First-principles data

| compound | case | theory | remark | quadrupole coupling C_Q of ¹⁷O [MHz] |
|---|---|---|---|---|
| amorphous oxide of In and Zn in the atomic ratio 1:3 | O atom (bonded to 1 In and 3 Zn; 3.69 Å from the defect) at interstitial H (charge +1; as a hydroxyl; nearest metals Zn at 2.4 Å, Zn at 2.4 Å, Zn at 2.5 Å, Zn at 2.5 Å and In at 3.0 Å) | HSE06 on r2SCAN geometries | such values missed their lab check; a learned potential made the glass; includes a lasting rearrangement of the glass | 1.16 |
| amorphous In-Zn oxide (In:Zn = 5:1) | O atom (bonded to 4 In; 2.79 Å from the defect) at an O vacancy (charge 0; the missing O was bonded to 3 In; nearest metals In at 1.5 Å, In at 1.9 Å, In at 2.7 Å, In at 2.8 Å and Zn at 2.9 Å) | LAK on r2SCAN geometries | such values missed their lab check; a learned potential made the glass | 2.34 |